DFT results

* monoclinic Ni-Au-Ag-Sn compound Ni$_{2}$AuAgSn$_{4}$ [C2/m, No. 12], neutral Sn-site vacancy (VSn) (next to 1 Ag, 2 Au and 3 Ni), 32-atom host supercell, chemical potentials taken from the elemental phases: optB88-vdW (remark: doubtful: it includes the strain energy of another functional's geometry) E$_{f}$ 1.82 eV
* Na2RuF6 [P-31m, #162], Va_Na^×, supercell size: 27 atoms, reference: pure elements: PBEsol E$_{f}$ 3.16 eV
* Fr2TlTaO4 [Imm2], neutral O vacancy (5-fold site), 32-atom cell, from the pure elements: PBEsol (remark: doubtful: the cell isn't fully relaxed) E$_{f}$ 5.18 eV
* cubic osmium silicide (OsSi) [Pm$\bar{3}$m, No. 221], neutral Os-site vacancy (VOs), Si-rich environment, 32 atoms per supercell: r2SCAN E$_{f}$ 1.14 eV